* 2H-tungsten disulfide in No. 194, S vacancy, 2H polytype, at the measured lattice, charge 0, atom: W with 5 S at 2.37 to 2.40 Å, 2.4 Å from the defect: HSE06 ΔSCF on r²SCAN geometries (remark: such values missed their lab check, which had only other elements) core-level W 4f binding-energy shift (relative to the perfect crystal) -0.07 eV
* 2H-tungsten diselenide in No. 194, complex formed by Cl substituting for Se and N substituting for Se, 2H polytype, at the measured lattice, charge 0, atom: W with 1 N at 2.00 Å, 4 Se at 2.52 to 2.54 Å and 1 Cl at 2.54 Å, 2.0 Å from the defect: PBEsol ΔSCF on r²SCAN geometries (remark: such values missed their lab check, which had only other elements) core-level W 4f binding-energy shift (relative to the perfect crystal) 0.34 eV
* amorphous HfO2 on monolayer WSe2, W atom (bonded to 6 Se at 2.51 to 2.53 Å; 3.2 Å into the monolayer WSe2 from the interface) in a stack: HSE06 ΔSCF on HSE06+D3(BJ) geometries (remark: atoms' shifts narrowly missed their lab check; one small model of the interface) core-level W 4f binding-energy shift (relative to the mean line inside the monolayer WSe2) -0.01 eV
* monoclinic-phase HfO2(010) capacitor with W(110) electrodes and 5.6 excess O atoms per nm², W atom (bonded to 2 O at 2.04 to 2.21 Å, 1 N at 2.14 Å and 6 W at 2.69 to 3.25 Å; bonded to the added N; in the electrode's outer plane) at N on O's site (1.7 Å into the monoclinic HfO2(010) from the electrode's outer plane) in a stack: PBEsol ΔSCF on r²SCAN geometries (remark: atoms' shifts narrowly missed their lab check; one small model of the interface) core-level W 4f binding-energy shift (relative to the same atom without the defect) 0.05 eV, initial-state part of the W 4f shift (relative to the same atom without the defect) 0.05 eV, final-state (screening) part of the W 4f shift (relative to the same atom without the defect) 0.00 eV
* monoclinic InGaZnO4 (IGZO) in No. 10, complex formed by Li substituting for Zn and W substituting for In, Ga and Zn ordered in rows, charge +2, on the In site with 6 O at 2.15 to 2.21 Å, atom: W with 6 O at 1.84 to 2.06 Å, part of the defect: PBEsol ΔSCF on r²SCAN geometries (remark: such values missed their lab check, which had only other elements; less sure, as charge may have moved towards the hole) core-level W 4f binding-energy shift (relative to W on Ga's site at charge +3) -0.70 eV